Simulation summary

According to r2SCAN, Al12Pt6Sr (#166) has a K0 of 123 GPa.
According to r2SCAN, TiRbIO6 (#149) has an E_hull of 22 meV/atom, an atomization energy per atom of 4.29 eV per atom, a crystal density of 4.03 g cm⁻³ and a formation energy with SOC of -1.639 eV per atom.
According to r2SCAN, Au7Pd2Mg2 (#71) has an Im ε_inter at ħω = 3 eV of 10 and an Im ε_inter at ħω = 5 eV of 5.1.
At the r²SCAN+rVV10 level, UY2Ca3As6 (#12) shows an electron density-of-states effective mass of 13 m₀, a conduction band effective density of states Nc at 300 K of 1.1e+21 cm^-3, an E_CB2 − E_CB1 of 0.14 eV, an effective hole mass of 1.5 m₀, a valence-band density-of-states effective mass of 4.3 m₀ and a Nv at 300 K of 2.2e+20 cm^-3.
According to r²SCAN+rVV10, CrSbS2 (Pc) has a DOS(EF) of 0.16 per eV per atom.
According to r2SCAN, InNiCa (#62) has an intensity reflection coefficient at 450 nm of 55 %, an intensity reflection coefficient at 550 nm of 58 %, an intensity reflection coefficient at 633 nm of 56 % and an intensity reflection coefficient at 650 nm of 57 %.
At the r2SCAN level, Ag3CuZr8 (#123) shows a Bader volume averaged over Zr sites of 19.0 Å^3, a Bader volume averaged over Cu sites of 19.9 Å^3 and a Bader volume averaged over Ag sites of 24.1 Å^3.
According to HSE06, Ni2RaF6 (#162) has a calculated VBM–CBM gap of 6.23 eV.